First-principles data

SnO₂ (P42/mnm) with a substitutional tantalum concentration of 1.7×10²¹ cm⁻³ (6.25% of the tin positions), periodic array of neutral dopants, at the undoped r2SCAN lattice, no spin-orbit coupling
functional: TASK on r²SCAN geometries
remark: not checked against measurements; the band is ill-defined, so it's taken as rigid; the Fermi level is uncertain; dopant states pin the Fermi level, so the carrier count is an estimate
Fermi energy EF above the conduction-band minimum (CBM): 1.278 eV

Al₂O₃(0001) (α phase, clean surface), surface Al atom (bonded to 3 O, and to C of the adsorbate; 0.4 Å above the adsorbate-free surface's top heavy atom) beside intact adsorbed ZrCp(NMe2)3, coverage 0.73 per nm²
functional: r²SCAN ΔSCF on r²SCAN+rVV10 geometries
remark: its lab check passed, but had no case like this; partly dissociated, with a bond stretched by over 18%; its calibration, in a metal, may not carry over; at best metastable, as a reacted form is lower
Al 2p3/2 XPS peak position on a binding-energy scale zeroed at the adsorbate-free surface's vacuum level and calibrated with one measured line: 78.26 eV

monoclinic (P21/c) HfO2 with Ge on 25% of the cation sites, stress-free, one quasi-random Hf24Ge8O64 cell
functional: PBEsol
remark: the monoclinic phase is strongly distorted
orientationally averaged static dielectric constant, clamped cell: 22.5
lowest principal low-frequency permittivity at constant strain, electronic plus ionic: 15.9
median principal value of the static relative permittivity tensor, constant strain: 19.8
ε_max^S (static, largest principal value): 31.7

RuHF₄ on the Al-terminated (100) surface of RuAl
functional: rev-vdW-DF2
remark: this method missed its lab check
formation energy with Ru(s), HF(g) and H₂(g) as reference states: -4.27 eV

beta-Si3N4 (space group P63/m), C on N's site next to interstitial O, charge 0, spin 1/2, on the N site with 3 Si at a mean 1.74 Å, about Cs symmetry, nucleus: Si with 3 N at 1.71 to 1.74 Å and 1 C at 1.85 Å, 2.4 Å from the atom with the most spin
functional: r²SCAN on HSE06 geometries
site spin magnetisation (Voronoi-cell integration): 0.003 electrons

a-SiO₂ (4.1 OH/nm²), reaction O-H* + GeCl4 → O-GeCl3* + HCl, 1.45 nm² cell, gas at 10 Pa
functional: transition-state theory on ωB97M-V//r²SCAN+rVV10
remark: r2SCAN+rVV10 missed its lab check on sticking probabilities; a higher saddle may lie on the way; one patch of a glass that a learned potential made; the slab has a lower form
log kb (base 10, backward reaction, s⁻¹) at 250 °C: 4.7
log10 of the reaction probability per surface collision at 250 °C: -9.3

Si₀.₅Ge₀.₅(100)-(2×1) slab with one Cl adsorbed on each atom of the surface dimers, reaction Si2H6 → SiH2(SiH3)* + H* (opening one of the surface's Si-Ge bonds), 1.22 nm² cell
functional: r²SCAN+rVV10
remark: one random arrangement of the alloy
dTS(Si–Ge) of the bond formed in the reaction: 2.92 Å
dTS(H–Si) of the bond formed in the reaction: 1.58 Å
dTS(Si–H) of the bond cleaved in the reaction: 1.64 Å
dTS(Ge–Si) of the bond cleaved in the reaction: 3.28 Å
lower bound on ν_imag of the transition state: 170 cm-1

0°-aligned GaSe bilayer with one layer shifting laterally from AbbA BccB to AbbA CaaC registry, sites lettered from the bottom, anions in capitals
functional: LDA
remark: the same calculation in r2SCAN+rVV10 missed its lab check
shear domain-wall width w from the Frenkel-Kontorova (FK) model: 4.24 nm

the reaction SiHCH2CHCH2* → SiCH2CHCH2* + H* on Si-terminated CoSi2(111)
functional: RPBE//rev-vdW-DF2
forward barrier Ea,fwd, referenced to the adsorbed reactant: 0.74 eV

an isolated pair of neutral Mo and Cd atoms, lowest electronic state found, head-on collision, by centre-of-mass energy
functional: scalar-relativistic CCSD(T)
remark: not checked against measurements
closest-approach distance at 1 eV: 2.306 Å
closest-approach distance at 3 eV: 2.093 Å
closest-approach distance at 10 eV: 1.802 Å
closest-approach distance at 30 eV: 1.506 Å
closest-approach distance at 100 eV: 1.186 Å
closest-approach distance at 300 eV: 0.931 Å

wurtzite GaN with 4.17% Sr and 4.17% Ti on the cation sublattice, stress-free, one quasi-random Ga44Sr2Ti2N48 cell, single domain
functional: r²SCAN
remark: the same calculation in r2SCAN+rVV10 missed its lab check
d33 piezoelectric coefficient: 3.1 pm/V
d31 piezoelectric coefficient: -1.5 pm/V
d15 piezoelectric coefficient: -3.2 pm/V
effective piezoelectric coefficient d33,f of a clamped film along c: 2.24 pm/V

NF3 adsorbed on bare anatase TiO2(101), coverage 0.86 per nm², intact
functional: r²SCAN+rVV10
remark: at best metastable, as a reacted form is lower in r2SCAN+rVV10
min. d(N–Ti), adsorbate N to surface Ti: 2.52 Å
maximum adsorption-induced F–N bond length change: -0.018 Å

InGaZnO₄ (space group P2/m), Zn_Ga-V_O pair, Ga and Zn ordered in rows, charge +1, on the O site with 2 Ga at 1.88 to 2.15 Å and 2 Zn at 1.97 Å, atom: Zn with 4 O at 1.92 to 2.13 Å, 2.2 Å from the defect
functional: r²SCAN
ground-state partial charge on zinc from Bader analysis: 1.28 e
Zn Bader charge variation ΔQ with respect to the perfect lattice: -0.05 e

(314̄2) twin grain boundary in hcp rhenium
functional: r²SCAN
remark: this method missed its lab check
GBE: 1.71 J/m2
ΔV/A: 0.25 Å

diamond cubic Si, point defect Ruᵢ, charge -1, spin 1/2, about D2d symmetry, nucleus: Si with 4 Si at 2.35 to 2.38 Å and 1 Ru at 2.68 Å, 2.68 Å from the atom with the most spin, mean of 2 alike
functional: PBEsol on HSE06 geometries
remark: the isotropic part lacks core polarization
²⁹Si isotropic hyperfine coupling constant: 1.37 MHz
silicon-29 dipolar hyperfine coupling constant (A∥ − A_iso)/2: -0.31 MHz

single Ru-for-Ti substitution 1.8 Å under the terminating Si plane of C54 TiSi₂(111), axes a < b < c
functional: BEEF-vdW on rescaled rev-vdW-DF2 geometries
remark: the same calculation in rev-vdW-DF2 missed its lab check on pure metals; the clean surface is partly reconstructed
formation energy of substitutional Ru on the Ti site (referenced to the elemental solids): 0.67 eV
energy of segregation from the corresponding site 4.7 Å deep to this site (negative if favorable): 0.08 eV